Simulation summary

Crystal; Case; Theory; Remark; ⁶⁷Zn quadrupole coupling constant (C_Q) [MHz]
amorphous InZnO_x (In/Zn = 2/1); "Zn atom (bonded to 3 O; to 4 O without the defect; 2.14 Å from the defect) at an O vacancy (charge +2; the missing O was bonded to 3 In and 1 Zn; nearest metals Zn at 2.1 Å, In at 2.4 Å, In at 2.5 Å, In at 3.0 Å and Zn at 3.7 Å)"; LAK on r²SCAN geometries; "such values missed their lab check; a learned potential made the glass; includes a lasting rearrangement of the glass"; 49.2
amorphous In-Zn oxide (In:Zn = 1:2); "Zn atom (bonded to 4 O; to 5 O without the defect; 3.59 Å from the defect) at an O vacancy (charge +2; the missing O was bonded to 2 In and 2 Zn; nearest metals In at 2.4 Å, In at 2.4 Å, Zn at 2.5 Å, Zn at 2.5 Å and Zn at 2.8 Å)"; HSE06 on r²SCAN geometries; "such values missed their lab check; a learned potential made the glass; includes a lasting rearrangement of the glass"; 16.0